Task: estimate the DFT-PBEsol result for SrCu₂O₃ (Pmmn).
Answer: V/N 13 Å^3/atom

Q: What does DFT (r2SCAN) give for Ti₂InGa (P4/mmm)?
A: The V/N is 17 Å^3/atom.

Task: estimate the WC result for CdMoF6 (R-3) (-1.6% biaxial strain in the (0001) plane).
Answer: V/N 14 Å^3/atom

Q: What does MACE-MPA-0 (machine-learned potential) give for B20 CoSi (P2₁3) (+1% [111] uniaxial strain)?
A: The V/N is 11 Å^3/atom.

Task: estimate the DFT (r2SCAN) result for Al₃Ga₄N₄As₃ (Imm2).
Answer: V/N 15 Å^3/atom

Task: estimate the DFT (LDA) result for Lu₃Rh₂Pt (P4/mmm).
Answer: V/N 18 Å^3/atom

Q: What does DFT (r2SCAN) give for CsMnFeCl₆ (P3̄1c) (remark: not the ground state)?
A: The V/N is 31 Å^3/atom.

Q: What does hybrid DFT (HSE06) give for Mg2CoAl (P63/mmc)?
A: The V/N is 16 Å^3/atom.